Calculated properties

Calculations on the As interstitial (As_i) in cubic ordered Mg0.25Zn0.75Se (space group No. 215) (an ordered alloy) with HSE06 yield a d_min(As–Zn), q = +1 of 2.35 Å and a d_min(As–Zn), q = -1 of 2.36 Å.